Computed values

| Formula | Space group | Case | Theory | Remark | Result |
|---|---|---|---|---|---|
| low-density non-crystalline InGaZnO₄ (mass density 4.75 g/cm³) | - | In atom (bonded to 6 O; 3.96 Å from the defect) at interstitial H (charge -1; as a hydroxyl; nearest metals Zn at 2.4 Å, In at 2.5 Å, Zn at 2.5 Å, Zn at 2.9 Å and Ga at 3.1 Å) | r²SCAN | such values missed their lab check, which had only other elements; a learned potential made the glass; metals trap two of the electrons, and in HSE06 such forms are almost never as stable as charge +1; the sign means little, as η is near 1 | ¹¹⁵In C_Q -198 MHz; asymmetry ηQ of the quadrupole coupling tensor 0.95 |
| monoclinic arsenic triselenide | P2₁/c | Ga-on-As substitution (Ga_As), at the 4e position coordinated by 3 Se atoms, mean bond length 2.42 Å, optimal growth conditions for incorporation, with Ga and As chemical potentials of -1.39 and 0 eV referenced to the pure elements | r2SCAN+rVV10 with HSE06 band edges | a lower state may be missing; not checked against measurements | energy of formation for net charge -1 with the electron chemical potential at the VBM 2.91 eV; energy of formation for net charge -2 with the electron chemical potential at the VBM 4.56 eV |
| RuO adsorbed on the Ru(0001) surface precovered with 3.9 × 10^14 C atoms/cm² | - | supercell area of 1.02 nm² | rev-vdW-DF2 | this method missed its lab check on clean surfaces; the search may have missed a lower arrangement of the layer | E_f [reference phases: Ru(s), H₂O(g), H₂(g)] 1.19 eV; ΔΔE_ads vs. clean surface (positive = weaker binding) -0.03 eV |
| amorphous Al₂O₃ with 7.2×10¹⁴ OH/cm² | - | reaction MoCl5 → MoCl4* + Cl* at a full inhibitor layer of hexafluoroacetylacetone (enol) (bound by Hhfac + OH* → C5HO2F6* + H2O; 2.7 per nm²), less one molecule per cell,, surface cell area 1.11 nm² | r2SCAN+rVV10 | not checked against measurements; one patch of a glass that a learned potential made; the slab has a lower form | apparent barrier (transition state vs. separated reactants) -0.46 eV; activation barrier from the adsorbed state 0.55 eV; transition-state energy difference between the inhibited and uninhibited surfaces (inhibited − uninhibited, each at its best site) 1.30 eV |
| polar orthorhombic (Pca21) HfO₂ with Ca on 3.12% of the cation sites and compensating vacancies on 1.56% of the O sites | - | epitaxial constraint: polar phase (001), biaxial strain -1%, orientation of lowest energy for this phase, 1 SQS, Hf₃₁CaO₆₃ | r2SCAN+rVV10 | - | V/N_cation 32.83 Å³; mean in-plane stress (tensile positive) -4.9 GPa |
| dissociation of adsorbed CH₃C(CH)NC(CH₃)NC(CH₂)CH₂ into adsorbed CH₃C(C)NC(CH₃)NC(CH₂)CH₂ and H on Cu(111) | - | - | rev-vdW-DF2 | this method missed its lab check | intrinsic activation energy of the surface step, from the adsorbed reactant 1.71 eV |
| freestanding (100)-oriented film of rocksalt MgO (Fm-3m, 8 cation layers thick) | - | (2×2) cell, NH-for-O substitution at a coverage of 2 per 35 Å² on each side | r2SCAN on r2SCAN+rVV10 geometries | not checked against measurements; sensitive to the arrangement of H | absolute vacuum-level difference between the two surfaces 0.00 eV |
| monoclinic HfO₂(1̄11) ALD starting surface with 2.3 terminal hydroxyls and 2.3 bridging hydroxyls (OH) per nm² | - | reaction O-Hf(NEtMe)3* + O3 → O-Hf(NEtMe)2(NMeCHMe-OOOH)* (oxidant's insertion; following O-H* + Hf(NEtMe)4 → O-Hf(NEtMe)3* + HNEtMe; the grafted Hf is bonded to two O of the surface), 1.31 nm² supercell | transition-state theory on rev-vdW-DF2//r2SCAN+rVV10 | not checked against measurements; a barrierless path may exist; a higher saddle may lie on the way; a lower path may exist; a spin crossing wasn't calculated; one determinant describes ozone poorly | log k (base 10, s⁻¹) relative to an intermediate as the starting state, T = 100 °C 2.2; log k (base 10, s⁻¹) relative to an intermediate as the starting state, T = 200 °C 4.3; log k (base 10, s⁻¹) relative to an intermediate as the starting state, T = 300 °C 5.7; log k (base 10, s⁻¹) relative to an intermediate as the starting state, T = 400 °C 6.7 |